Computed values

We ran r2SCAN+rVV10 on ScSiBi4 (space group P2/c) and found that its volume is 29.9 Å³/atom. We ran r2SCAN+rVV10 on YCrNbO7 (space group R-3) and found that its volume is 12.9 Å³/atom.